Calculated properties

r2SCAN run on Rh9Co2Zn in P4/mmm, neutral Co vacancy, 48-atom cell, from the pure elements finished: E_f = 1.9 eV
optB88-vdW run on Ca3LaSn12 in P4/mmm, no. 123, neutral N interstitial defect (N_i), 32-atom cell, from the pure elements (remark: doubtful: it includes the strain energy of another functional's geometry) finished: E_f = 0.6 eV
r2SCAN run on Cr4Hf2Ge5 in Ibam, no. 72, neutral Cr-on-Hf antisite defect (Cr_Hf), 44-atom cell, from the pure elements (remark: doubtful) finished: E_f = -0.9 eV
PBEsol run on Y4PtGa3 in P1, neutral Ga-on-Y antisite (next to 3 Ga and 4 Pt), 32-atom cell, from the pure elements finished: E_f = 1.6 eV
r2SCAN run on ordered In0.25Al0.75P0.5Sb0.5 in P3m1, no. 156, neutral vacancy on the Al sublattice (V_Al) (next to 4 Sb), 32-atom cell, from the pure elements (remark: doubtful) finished: E_f = 2.5 eV
GAM run on TaCu2Zn3 in P4/mmm, no. 123, neutral vacancy on the Zn sublattice (V_Zn) (14-fold site), 24-atom cell, from the pure elements finished: E_f = 2.1 eV
r2SCAN run on Pd4NiCu3 in P4/mmm, no. 123, neutral vacancy on the Cu sublattice (V_Cu) (site 3 of 3), 32-atom cell, from the pure elements finished: E_f = 1.2 eV
optB86b-vdW run on MgPb3SnS5 in Cm, no. 8, neutral Pb self-interstitial (Pb_i), 30-atom cell, from the pure elements (remark: doubtful: it includes the strain energy of another functional's geometry) finished: E_f = 2.3 eV
MACE-MPA-0 (machine-learned potential) run on InGa6AlP8 in P1, neutral P vacancy (site 4 of 8), 32-atom cell, from the pure elements finished: E_f = 1.9 eV
r2SCAN+rVV10 run on Au5Cu in P-62m, neutral Cu vacancy, 36-atom cell, Cu-rich finished: E_f = 0.6 eV
HSE06 run on ScTiAl6 in P4/mmm, no. 123, neutral Sc-on-Al antisite defect (Sc_Al) (next to 8 Al and 4 Ti), 32-atom cell, from the pure elements (remark: doubtful: it includes the strain energy of another functional's geometry) finished: E_f = 0.4 eV
PBEsol run on Ga3Al3PAs5 in P1, no. 1, neutral vacancy on the Ga sublattice (V_Ga) (site 2 of 3), 24-atom cell, from the pure elements (remark: doubtful) finished: E_f = 3.2 eV
HSE06 run on BaSi2 in P6/mmm, no. 191, neutral S interstitial defect (S_i), 36-atom cell, Ba-rich (remark: doubtful: it includes the strain energy of another functional's geometry) finished: E_f = 0.6 eV
WC run on TaNbCo3Al3 in P4mm, neutral Ta-on-Nb antisite, 32-atom cell, from the pure elements (remark: doubtful: it includes the strain energy of another functional's geometry) finished: E_f = 0.2 eV
r2SCAN run on La2Ir3PtSn4 in P-4m2, neutral Sn vacancy (site 2 of 3), 30-atom cell, from the pure elements finished: E_f = 2.8 eV
LDA run on ordered TaW0.5Mo0.5C2 in P3m1, no. 156, neutral Ta-on-W antisite defect (Ta_W), 32-atom cell, from the pure elements (remark: doubtful: it includes the strain energy of another functional's geometry) finished: E_f = 0.0 eV
PBEsol run on Sc10As3Se3 in P31m, no. 157, neutral vacancy on the Sc sublattice (V_Sc) (15-fold site), 48-atom cell, from the pure elements finished: E_f = 2.0 eV
SCAN+rVV10 run on Mg2Pt6B in Fm-3m, no. 225, neutral vacancy on the Mg sublattice (V_Mg), 36-atom cell, from the pure elements (remark: doubtful: it includes the strain energy of another functional's geometry) finished: E_f = 4.1 eV
r2SCAN run on K2WCl4Br2 in I4/m, no. 87, neutral Cu interstitial defect (Cu_i), 36-atom cell, from the pure elements (remark: doubtful: two programs disagree under PBEsol) finished: E_f = -2.4 eV
PBEsol run on LaPdHg in P31m, no. 157, neutral Hg-on-Pd antisite defect (Hg_Pd) (next to 6 Hg and 3 La), 27-atom cell, from the pure elements finished: E_f = 0.6 eV
MACE-MPA-0 (machine-learned potential) run on ScIrCoB2 in I-4m2, no. 119, neutral vacancy on the B sublattice (V_B), 25-atom cell, from the pure elements finished: E_f = 1.9 eV
LDA run on AsOF in P21, no. 4, neutral H interstitial defect (H_i), 36-atom cell, from the pure elements (remark: doubtful: it includes the strain energy of another functional's geometry) finished: E_f = 0.9 eV
r2SCAN+rVV10 run on TlCuMnSe2 in I-4m2, neutral Se vacancy, 25-atom cell, from the pure elements (remark: not the ground state; doubtful: it includes the strain energy of another functional's geometry) finished: E_f = 3.3 eV
r2SCAN run on CrRh6Ga in P4/mmm, neutral Ga vacancy, 32-atom cell, from the pure elements finished: E_f = 3.3 eV
LDA run on SnGeSiO6 in P312, no. 149, neutral vacancy on the O sublattice (V_O), 27-atom cell, from the pure elements (remark: doubtful: it includes the strain energy of another functional's geometry) finished: E_f = 5.1 eV
PET-OMat-S (machine-learned potential) run on NbMoS2Se2 in P-1, no. 2, neutral Mo-on-Se antisite defect (Mo_Se) (next to 2 Mo and 1 Nb), 24-atom cell, from the pure elements (remark: doubtful: it includes the strain energy of another functional's geometry) finished: E_f = 3.9 eV
HSE06 run on VIrRh2 in P4/mmm, no. 123, neutral C interstitial defect (C_i), 32-atom cell, from the pure elements (remark: doubtful: it includes the strain energy of another functional's geometry) finished: E_f = 1.2 eV
PBEsol run on RuNiCu2Al4 in Amm2, no. 38, neutral Ni-on-Ru antisite defect (Ni_Ru), 32-atom cell, from the pure elements finished: E_f = 0.3 eV
PBEsol run on LuScHfO5 in Cmc21, neutral O vacancy (site 1 of 5), 32-atom cell, from the pure elements finished: E_f = 6.6 eV
vdW-DF-cx run on Pt7Ag6 in R-3m, no. 166, neutral Ag-on-Pt antisite defect (Ag_Pt) (6-fold site), 52-atom cell, Ag-rich (remark: doubtful: it includes the strain energy of another functional's geometry) finished: E_f = 0.6 eV
r2SCAN+SOC run on Sc3RuAl2 in P4/mmm, no. 123, neutral Sc-on-Al antisite defect (Sc_Al), 24-atom cell, from the pure elements finished: E_f = 1.6 eV
r2SCAN run on SiO2 in P1, neutral O vacancy (site 2 of 8), 24-atom cell, O-rich finished: E_f = 6.0 eV